Simulation summary

We ran DD-RSH-CAM on interstitial W in rhombohedral LaAlO3 [R-3c] (remark: a lower state may be missing; the guest may have taken a host atom's site; this method missed its lab check) and found that its upper limit of the stable charge-state range is 6 e.
When Si on S's site in stibnite Sb2S3 [Pnma] (on the 4c site with 3 Sb neighbours at a mean 2.75 Å) is calculated with r2SCAN+rVV10 with HSE06 band edges (remark: a lower state may be missing; a further charge may be stable), the upper limit of the stable charge-state range is 4 e and the lowest value of q among the stable charge states is -2 e.
When Ag_i in wurtzite BeO is calculated with r2SCAN with HSE06 band edges (remark: a lower state may be missing; the carriers may be the host's own; a charge may not be stable; a further charge may be stable), the upper limit of the stable charge-state range is 3 e.
We ran HSE on Sc_Mg in cubic ordered Mg0.75Cd0.25Te [P-43m] (ordered alloy) (remark: a further charge may be stable; this method missed its lab check) and found that its upper limit of the stable charge-state range is 1 e and its lowest value of q among the stable charge states is 0.00 e.